Computed values

According to LDA on PBEsol geometries, Co randomly substituted for Al in cobalt aluminide (Pm-3m, no. 221) (defect site fraction 11.8/100 overall, 24% on Al sites, spin-polarized with FM initial guess) has a mean absolute local magnetic moment of 0.39 μ_B and a maximum absolute atomic magnetic moment of 1.68 μ_B.